First-principles data

compound, symmetry, case, theory, remark, result
YGaGe, #10, 1/1 superlattice, v2-sregTM, -, density of states within about 0.4 eV of the Fermi level 0.362 states/eV per atom
Ti3Pt, Pm-3n, -, WC, doubtful: it includes the strain energy of another functional's geometry, formation energy -0.66 eV/atom
FePtMn2Co2Ni2, Amm2, 1 + 1 superlattice, TM, -, density of states within about 0.4 eV of the Fermi level 1.218 states/eV per atom; spin polarisation near the Fermi level 5.08 %; largest spin moment on one atom 2.957 μB
Ga4PN2Sb, I-4, -, DFT (r2SCAN), -, formation energy -0.24 eV/atom